Simulation summary

With DFT-HSE06, we obtain for W_Al in AlN (charge 0, spin 3/2, about Cs symmetry, nucleus: N with 3 Al at 1.86 to 1.88 Å and 1 W at 2.18 Å, 2.18 Å from the atom with the most spin) (remark: the ground state is unsure) an isotropic ¹⁴N hyperfine coupling a of 7.68 MHz, an axial ¹⁴N hyperfine coupling b (A∥ = a + 2b) of 0.54 MHz, a quadrupole coupling eQVzz/h of ¹⁴N of 0.22 MHz, a field-gradient asymmetry η of 0.72, a net spin on the atom (in its Voronoi cell) of 0.145 electrons and a net s spin on the atom (in its PAW sphere) of 0.008 electrons.
Calculations on a Cl atom (in ClMoO2; bonded to Mo, and to Ga of the surface) of reacted MoO2Cl2 (split into ClMoO2 (on Ga and O) and Cl (on Ga)) on clean β-Ga2O3(010) slab (adsorbate coverage of 0.73 per nm²) with r2SCAN on r2SCAN+rVV10 geometries (remark: the surface is metastable, as it has a lower form; other products may be lower) yield a Bader charge of Cl (ground state) of -0.56 e, a Bader charge of Cl (with the core hole, counting its charge) of 0.10 e and an adsorbate's gain of Bader electrons with the core hole (which overstates the charge transfer) of 0.30.
With rev-vdW-DF2, we obtain for diffusion of subsurface F toward the Ni/Si-terminated NiSi(010) surface (axes b < a < c, weakest-bound atom of a 10.4 F atoms/nm² adlayer (6 per cell), rest left on the surface, from its most stable site within 2.15 Å below the surface to its most stable surface site) (remark: not checked against measurements; a whole plane shifted sideways, so it may depend on the slab's size; metastable, as a structure with a displaced host atom lies lower; only for the fall into a nearer minimum, so the whole way out may be far slower; the saddle leads to a state with a displaced host atom) a rate prefactor (300 °C) of 5e+12 s⁻¹.
With DFT-r2SCAN, we obtain for an O atom (neighbours Zn at 1.94 Å (which has 3 O), Zn at 2.00 Å (4 O), In at 2.21 Å (6 O), In at 2.25 Å (6 O); 2.89 Å from the defect) at an O vacancy holding two H (charge 0; as two H on metals; the missing O was bonded to 3 In; nearest metals In at 1.9 Å, In at 2.3 Å, In at 2.4 Å, Zn at 3.2 Å and Zn at 3.3 Å) in amorphous In-Zn-O with In:Zn = 1:1 (remark: not checked against measurements; a learned potential made the glass; includes a lasting rearrangement of the glass; with the core hole its sign may differ) an initial-state O 1s binding-energy shift (relative to its element's mean in the defect-free film) of -0.07 eV and an initial-state O 1s binding-energy shift (relative to the same atom without the defect) of -0.55 eV.
Calculations on a Ga atom (bonded to 5 O; to 4 O without the defect; 2.69 Å from the defect) at an O vacancy holding one H (charge +1; as H on metal; the missing O was bonded to 3 Ga; nearest metals Ga at 1.9 Å, Ga at 2.3 Å, Ga at 2.7 Å, Ga at 2.9 Å and Ga at 2.9 Å) in amorphous In-Ga oxide (In:Ga = 1:2) with DFT-r2SCAN (remark: not checked against measurements; a learned potential made the glass; without the cell's charged background, about 0.2 eV higher per unit of positive charge; with the core hole its sign may differ) yield an initial-state Ga 1s binding-energy shift (relative to its element's mean in the defect-free film) of 0.84 eV and an initial-state Ga 1s binding-energy shift (relative to the same atom without the defect) of 0.41 eV.
With RPBE on rescaled rev-vdW-DF2 geometries, we obtain for the Ga_Si defect 3.4 Å beneath the Si/Ti-terminated (210) surface of TiSi (axes labelled so that b < c < a) (remark: the same calculation in rev-vdW-DF2 missed its lab check on pure metals) a substitution energy (Ga taken from gaseous GaH3 minus 3/2 H2, Si returned to solid Si) of -0.43 eV and a segregation energy (from the like site 5.0 Å deep, negative if this site is favored) of 0.08 eV.
With LAK on r2SCAN geometries, we obtain for an In atom (bonded to 5 O; to 6 O without the defect; 2.92 Å from the defect) at two interstitial H from a split H2 (charge 0; as one H on metal and a hydroxyl; the metals nearest to either H are In at 1.9 Å, In at 2.4 Å, Ga at 2.4 Å, In at 2.5 Å and In at 2.9 Å) in amorphous In-Ga-O with In:Ga = 3:1 (remark: such values missed their lab check, which had only other elements; a learned potential made the glass) a quadrupole coupling C_Q of ¹¹⁵In of 227 MHz.
With PBEsol ΔSCF on r2SCAN+rVV10 geometries, we obtain for a C atom (in C10H10ClHf; bonded to H, 2 C and Hf; one of 10 alike) of the adsorbed product of the step O-H* + HfCp2Cl2 → O-Hf(C5H5)2Cl* + HCl on α-cristobalite SiO2(101) with 4.9 single silanols per nm² (coverage 0.61 per nm²) (remark: not checked against measurements; the product may have lower forms) a core-level C 1s binding-energy shift (relative to C bonded to H, 2 C and Hf in gaseous HfCp2Cl2) of 0.00 eV.